Simulation summary

We ran DFT-r2SCAN on LiSmCu2P2 in P-3m1 and found that its electronic density of states at the Fermi level N(E_F) is 0.063 per eV per atom.

We ran r2SCAN+rVV10 on Ba2CaLaS4 in P2/m and found that its reflectance at a wavelength of 450 nm is 12 %, its reflectance at a wavelength of 550 nm is 8 %, its reflectance at a wavelength of 633 nm is 6 % and its reflectance at a wavelength of 650 nm is 6 %.

When Rb3Eu(PO4)2 in P-3m1 is calculated with DFT-r2SCAN, the atomic volume is 16.6 Å3/atom.

We ran DFT-r2SCAN on ZrMnSi in P-62m and found that its bare intraband plasma frequency ħω_p is 2.14 eV, its unscreened plasma energy (minimum over polarisation directions) is 1.61 eV, its ħω of the lowest plasmon is 17.89 eV, its α_s (opaque sample) is 47 %, its visible light transmittance of a 10 nm film is 24 % and its energy width ΔE of the hyperbolic window is 0.00 eV.

We ran DFT-r2SCAN on YHfNi10 in Pmmm and found that its yttrium 4d density of states at the Fermi energy per eV per yttrium atom is 0.29, its hafnium 5d density of states at the Fermi energy per eV per hafnium atom is 0.44 and its nickel 3d density of states at the Fermi energy per eV per nickel atom is 0.67.

We ran DFT-r2SCAN on Sr2GaGeN in P2_1/m and found that its gallium electric field gradient (V_zz) is 16.6 ×10²¹ V/m², its η_Q(Ga) is 0.47, its magnitude of C_Q(Ga) is 68.6 MHz, its frequency of the uppermost Ga NQR line is 35.5 MHz, its germanium electric field gradient (V_zz) is 3.06 ×10²¹ V/m² and its η_Q(Ge) is 0.68.

We ran DFT-r2SCAN on D019 WCo3 and found that its net spin moment is 0.00 Bohr magnetons per atom.

We ran DFT-r2SCAN on the 99Ru Mössbauer spectrum of TiRu6Ga5 in Cmmm and found that its average isomer shift relative to Ru metal is -0.51 mm/s.